Calculated properties

Formula  Case  Method  Remark  E_B(Ga 2p) − ⟨E_B(Ga 2p, defect-free film)⟩ [eV]
amorphous In-Ga-Zn oxide (In:Ga:Zn = 5:1:6)  Ga atom (neighbours O at 1.83, 1.86 and 1.89 Å; H at 1.61 Å; nearest metal In at 3.02 Å; 1.61 Å from the defect) at an O vacancy holding two H (charge 0; as two H on metals; the missing O was bonded to 1 In, 1 Ga and 1 Zn; nearest metals Zn at 1.9 Å, Ga at 1.9 Å, In at 2.3 Å, Zn at 3.4 Å and Zn at 3.5 Å)  r2SCAN ΔSCF  not checked against measurements; a learned potential made the glass  0.08